Task: estimate the GGA-PBEsol result for CdZnSeTe [P3m1].
Answer: mean atomic volume 28.1 Å^3/atom

Q: What does PBEsol+D3(BJ) give for the (10-10) surface of wurtzite AlN [P63mc] (5.4 Å film) (remark: doubtful: it includes the strain energy of another functional's geometry)?
A: The surface formation energy is 2.62 J/m².

Q: What does r²SCAN give for Si_N (site 2 of 6) in In₂AlN₃ [Cm] (16.7% Si)?
A: The lattice constant a is 18.58 angstrom, the b lattice parameter is 3.336 angstrom, the c-axis lattice parameter is 5.892 angstrom, the average nearest-neighbor distance at the 4-coordinate dopant site is 2.457 angstrom and the ΔV/V (per-atom volumes) is 10.82 %.

Task: estimate the GFN1-xTB (tight binding) result for a 2D form of ordered TiSe₀.₅S₁.₅ (remark: doubtful: the cell and its end members may not have kept one structure).
Answer: E_mix (reference: TiS₂ and TiSe₂ sheets of the same type) -11.53 meV atom⁻¹

Q: What does DFT-LDA give for Mg₅Zn₃Se₆Te₂ [P1]?
A: The electron effective mass is 0.15 m0.

Q: What does SCAN give for the NbC (110) surface [F4̄3m] (10.2 Å film)?
A: The electronic DOS in a window of about ±0.2 eV centered on the Fermi energy is 0.377 states/eV per atom.

Task: estimate the PBE+D3(BJ) result for Sb_Mo in NbMoS₄ [P6̄m2] (1 in 4).
Answer: lattice constant a 3.305 angstrom, c-axis lattice parameter 11.85 angstrom, average nearest-neighbor distance at the 6-coordinate dopant site 2.566 angstrom and ΔV/V (per-atom volumes) 4.222 %

Q: What does r²SCAN give for S_Se⁰ (site 2 of 3) in Cd₆SSe₅ [R3] (24-atom cell)?
A: The mean radial shift ⟨Δr⟩ of the defect's first neighbours (negative if inward) is -0.085 angstrom and the maximum host-atom displacement Δr_max is 0.087 angstrom.